Calculated properties

When monoclinic molybdenum ditelluride is calculated with r²SCAN+rVV10, the γ (most stable face and termination) is 0.18 J/m^2 and the work function Φ for the most stable facet and termination is 4.75 eV.

When RhScSb (No. 216) is calculated with r²SCAN, the γ (most stable face and termination) is 0.82 J/m^2 and the work function Φ for the most stable facet and termination is 4.28 eV.

We ran r²SCAN on Ba2Nb5O9 (P4/mmm) and found that its γ (most stable face and termination) is 1.00 J/m^2.

We ran r²SCAN on ordered ZrSb0.5P0.5 (No. 194) and found that its γ (most stable face and termination) is 1.24 J/m^2 and its work function Φ for the most stable facet and termination is 4.20 eV.

We ran r²SCAN on La2BiN (P4/nmm) and found that its γ (most stable face and termination) is 0.32 J/m^2 and its work function Φ for the most stable facet and termination is 3.58 eV.

When HfTaC (Pnma) is calculated with r²SCAN, the γ (most stable face and termination) is 2.55 J/m^2.

When Ba2BiSb2 (Immm) is calculated with r²SCAN+rVV10, the γ (most stable face and termination) is 0.46 J/m^2 and the work function Φ for the most stable facet and termination is 3.22 eV.

When NiRu2Al3 (Cmmm) is calculated with r²SCAN, the γ (most stable face and termination) is 2.41 J/m^2.